PBEsol0 gives HfPb3O8 (space group Immm, no. 71) a volume per atom of 13.2 Å^3/atom. hybrid DFT (HSE06) predicts that stannite-type Cu2HgSnTe4 has a volume per atom of 30.4 Å^3/atom. AM05 gives AgAu (space group P4/nmm, no. 129) a volume per atom of 16.7 Å^3/atom. hybrid DFT (HSE06) predicts that WCo5 (space group P-62m) (remark: doubtful: the cell isn't fully relaxed) has a volume per atom of 12.0 Å^3/atom. DFT-PBEsol predicts that Mg2Sc2Ir4B (space group I4/mmm, no. 139) has a volume per atom of 14.9 Å^3/atom. DFT-PBEsol gives Ga2AlAsSe2S (space group Cm, no. 8) a volume per atom of 23.6 Å^3/atom. DFT (r2SCAN) predicts that AgYAl (space group P6_3/mmc, no. 194) has a volume per atom of 21.6 Å^3/atom. Stillinger-Weber (force field) gives ordered Hg0.2Zn0.8Se0.2Te0.8 (space group Cm, no. 8) (+0.75% biaxial strain in the (001) plane) a volume per atom of 28.3 Å^3/atom.